hexafluoroacetylacetone (enol) adsorbed on bare β-Si3N4(0001), coverage 0.67 per nm², intact / HSE06-D3//r2SCAN+rVV10 (remark: not checked against measurements; the surface is metastable, as it has a lower form; at best metastable, as a reacted form is lower in r2SCAN+rVV10) / adsorption energy (negative if bound): -6.19 eV
Hhfac adsorbed on Al/Cu-terminated η2-CuAl(001) (axes b < c < a), Hhfac: hexafluoroacetylacetone (enol) / rev-vdW-DF2 (remark: this method missed its lab check) / adsorption energy E_ads (negative = bound): -2.96 eV / energy of formation from H₂O(g), CH₄(g), HF(g) and H₂(g): 6.79 eV
MoCl₅ on Si-terminated tetragonal MoSi₂(112) in the presence of preadsorbed chlorine (6.5 × 10¹⁴ atoms/cm²), slab area 1.24 × 10⁻¹⁴ cm² per cell / RPBE//rev-vdW-DF2 (remark: the same calculation in rev-vdW-DF2 missed its lab check on clean surfaces; the surface itself rearranges; the layer rearranges into a higher form than its reference, and a lower one may exist; an adsorbed state may be short-lived; may include a further rebuilding of the surface) / adsorption energy E_ads (negative = bound): 0.40 eV
Si₂Cl₆* on Si-terminated IrSi(011) (b < a < c) at a preadsorbed P coverage of 10.2 nm⁻², slab area 1.57 × 10⁻¹⁴ cm² per cell / r2SCAN+rVV10//rev-vdW-DF2 (remark: the same calculation in rev-vdW-DF2 missed its lab check on clean surfaces) / adsorption energy E_ads (negative = bound): -0.61 eV / ΔE_ads relative to the clean surface (positive = weaker adsorption): 0.05 eV